A neutral aluminum-on-nickel antisite defect (AlNi) in NbRuNiAl (space group I-4m2) (32-atom cell) was studied in r2SCAN, where its mean outward relaxation of the nearest neighbours around the defect equals 0.033 angstrom and its largest displacement of a host atom equals 0.070 angstrom. A neutral missing copper atom (VCu) (site 2 of 2) in Ni3Cu4 (space group I4/mmm) (35-atom cell) was studied in r2SCAN, where its mean outward relaxation of the nearest neighbours around the defect equals -0.032 angstrom and its largest displacement of a host atom equals 0.040 angstrom. A neutral Pu vacancy in PuCl3 (space group P63/m) (24-atom cell) was studied in PBEsol, where its mean outward relaxation of the nearest neighbours around the defect equals 0.104 angstrom and its largest displacement of a host atom equals 0.199 angstrom. Within r2SCAN, a neutral As-on-Li antisite in K2LiAs (space group Cmcm) (32-atom cell) is found to have a mean outward relaxation of the nearest neighbours around the defect of -0.027 angstrom and a largest displacement of a host atom of 0.346 angstrom. A neutral missing zinc atom (VZn) in NiCuZnAl (space group P4mm) (32-atom cell) was studied in r2SCAN, where its mean outward relaxation of the nearest neighbours around the defect equals -0.033 angstrom and its largest displacement of a host atom equals 0.115 angstrom. A neutral missing fluorine atom (VF) (2-fold site) in CsRbTeF6 (space group P3) (27-atom cell) was studied in HSE06, where its mean outward relaxation of the nearest neighbours around the defect equals -0.185 angstrom and its largest displacement of a host atom equals 1.775 angstrom. A neutral missing boron atom (VB) (9-fold site) in W3CoB3 (space group Cmcm) (42-atom cell) was studied in r2SCAN, where its mean outward relaxation of the nearest neighbours around the defect equals -0.019 angstrom and its largest displacement of a host atom equals 0.035 angstrom. A neutral Rb vacancy (next to 2 Br, 3 Cl and 1 H) in Rb4HCl2Br (space group P2/m) (32-atom cell) was studied in r2SCAN, where its mean outward relaxation of the nearest neighbours around the defect equals 0.171 angstrom and its largest displacement of a host atom equals 0.346 angstrom. Within HSE06, a neutral Te vacancy (site 4 of 8) in CdZn7Te8 (space group P3m1) (48-atom cell) is found to have a mean outward relaxation of the nearest neighbours around the defect of -0.383 angstrom and a largest displacement of a host atom of 0.684 angstrom. Within r2SCAN, a neutral missing magnesium atom (VMg) in Mg2CoZn3 (space group R-3m) (24-atom cell) is found to have a mean outward relaxation of the nearest neighbours around the defect of -0.016 angstrom and a largest displacement of a host atom of 0.143 angstrom. A neutral missing calcium atom (VCa) (next to 1 Ga and 7 Zn) in Ca6Zn5Ga (space group Cmmm) (36-atom cell) was studied in r2SCAN, where its mean outward relaxation of the nearest neighbours around the defect equals -0.859 angstrom and its largest displacement of a host atom equals 1.453 angstrom. Within r2SCAN, a neutral missing iron atom (VFe) (next to 6 Co and 2 Ni) in Fe4Co3Ni (space group Pmmm) (32-atom cell) is found to have a mean outward relaxation of the nearest neighbours around the defect of -0.014 angstrom and a largest displacement of a host atom of 0.087 angstrom. Within r2SCAN, a neutral missing yttrium atom (VY) (20-fold site) in Y3Zn2Al7 (space group R-3m) (48-atom cell) is found to have a mean outward relaxation of the nearest neighbours around the defect of -0.034 angstrom and a largest displacement of a host atom of 0.212 angstrom. Within r2SCAN+D3(BJ), a neutral missing vanadium atom (Va_V) in VCl3 (space group P-31m) (24-atom cell) is found to have a mean outward relaxation of the nearest neighbours around the defect of 0.133 angstrom and a largest displacement of a host atom of 0.200 angstrom. Within PBEsol, a neutral yttrium-on-iron antisite defect (YFe) (site 2 of 2) in YFe6Ga6 (space group Immm) (26-atom cell) is found to have a mean outward relaxation of the nearest neighbours around the defect of 0.169 angstrom and a largest displacement of a host atom of 0.264 angstrom. Within PBEsol, a neutral Ga vacancy (site 3 of 3) in Ir6CoGa5 (space group Immm) (24-atom cell) is found to have a mean outward relaxation of the nearest neighbours around the defect of -0.025 angstrom and a largest displacement of a host atom of 0.066 angstrom.